A-type La$_{2}$O$_{3}$, Ge-Ge pair (Ge$_\text{La}$–Ge$_\text{La}$), charge +1, spin 1/2, about C1 symmetry, nucleus: La with 7 O at 2.34 to 2.76 Å, 3.44 Å from the atom with the most spin, mean of 2 alike; PBEsol on HSE06 geometries (remark: this charge is never the stable one; the isotropic part lacks core polarization); isotropic ¹³⁹La hyperfine coupling a: 22.6 MHz; axial ¹³⁹La hyperfine coupling b (A∥ = a + 2b): 2.43 MHz
ordered Hf$_{0.5}$Zr$_{0.5}$O$_{2}$ (#7), La-Mg pair (La$_\text{Hf}$–Mg$_\text{Hf}$), polar orthorhombic phase, Hf and Zr in alternate (001) planes, charge 0, spin 1/2, about C1 symmetry, nucleus: La with 8 O at 2.20 to 2.98 Å, part of the defect, 4.46 Å from the atom with the most spin; HSE06 (remark: a lower, rearranged state exists; the isotropic part lacks core polarization); isotropic ¹³⁹La hyperfine coupling a: 0.18 MHz; axial ¹³⁹La hyperfine coupling b (A∥ = a + 2b): 0.45 MHz
zircon-type HfSiO$_{4}$, La-La pair (La$_\text{Hf}$–La$_\text{Hf}$), charge 0, spin 1, about C1 symmetry, nucleus: La with 8 O at 2.27 to 2.52 Å, part of the defect, 6.05 Å from the atom with the most spin; r2SCAN on HSE06 geometries (remark: the defect's images may have set the spin's place; the isotropic part lacks core polarization); isotropic ¹³⁹La hyperfine coupling a: -0.28 MHz; axial ¹³⁹La hyperfine coupling b (A∥ = a + 2b): 26.1 MHz
monoclinic ZrO$_{2}$ (#14), La-N pair (La$_\text{Zr}$–N$_\text{O}$), charge -1, spin 1/2, on the O site with 4 Zr at a mean 2.21 Å, about C1 symmetry, nucleus: La with 6 O at 2.24 to 2.46 Å and 1 N at 2.44 Å, part of the defect, 2.44 Å from the atom with the most spin; HSE06 (remark: this charge is never the stable one; the isotropic part lacks core polarization); isotropic ¹³⁹La hyperfine coupling a: 163 MHz; axial ¹³⁹La hyperfine coupling b (A∥ = a + 2b): 69.0 MHz
m-HfO$_{2}$, La-W pair (La$_\text{Hf}$–W$_\text{Hf}$), charge 0, spin 1/2, about C1 symmetry, nucleus: La with 7 O at 2.25 to 2.44 Å, part of the defect, 3.36 Å from the atom with the most spin; r2SCAN on HSE06 geometries (remark: hardly checked against measurements for such a metal; the isotropic part lacks core polarization); isotropic ¹³⁹La hyperfine coupling a: 12.4 MHz; axial ¹³⁹La hyperfine coupling b (A∥ = a + 2b): 1.23 MHz